amorphous In-Ga-Zn oxide (In:Ga:Zn = 3:1:1), O atom (bonded to 1 In and 2 Ga; 3.21 Å from the defect) at interstitial H (charge -1; as a hydroxyl; nearest metals Ga at 2.4 Å, Zn at 2.5 Å, In at 2.6 Å, In at 2.8 Å and In at 2.9 Å) by DFT (r2SCAN) (remark: such values missed their lab check; a learned potential made the glass; it may ionize in a larger cell; metals trap two of the electrons, and in HSE06 such forms are almost never as stable as charge +1; includes a lasting rearrangement of the glass) → ¹⁷O NMR quadrupolar coupling parameter C_Q 4.60 MHz, asymmetry parameter η of the electric field gradient tensor 0.73